Computed values

[HSE06 (relaxed in HSE06)] O-site F dopant in amorphous InGaZnO (In/Ga/Zn = 2/1/2) (remark: a learned potential made the glass; not checked against measurements; a lower hop is often missed; one hop doesn't show how mobile it is): standard deviation over sites of the lowest single-hop barrier (charge +1, F moves to another place) = 0.63 eV
[PBEsol on r2SCAN geometries] Ru-site In in amorphous Ru₅₀Ti₅₀, avg. over sites (remark: not checked against measurements; a learned potential made the glass; some hops end in hardly any well; sites were chosen for an easy hop of the host's atom): barrier to hop into a neighbouring Ru vacancy = 0.29 eV